Simulation summary

With RPBE ΔSCF on r2SCAN+rVV10 geometries, we obtain for a surface Ti atom (bonded to 8 Si, and to I of the adsorbate; level with the adsorbate-free surface's top heavy atom; one of 2 alike) beside intact adsorbed SiH2I2 on bare C54-TiSi2(001) (coverage 0.64 per nm²) (remark: its lab check passed, but had no case like this; the thin slab distorts; the surface is metastable, as it has a lower form; its calibration, in a metal, may not carry over; at best metastable, as a reacted form is lower) a core-level Ti 2p3/2 binding energy (from the Fermi level, calibrated to one measured line) of 453.84 eV.
Calculations on a surface Ti atom (bonded to 5 N, and to F of the adsorbate; 0.1 Å below the adsorbate-free surface's top heavy atom; one of 4 alike) beside intact adsorbed HfF4 on bare TiN(100) (coverage 0.86 per nm²) with RPBE ΔSCF on r2SCAN+rVV10 geometries (remark: its lab check passed, but had no case like this; its calibration, in a metal, may not carry over) yield a core-level Ti 2p3/2 binding energy (from the Fermi level, calibrated to one measured line) of 454.80 eV.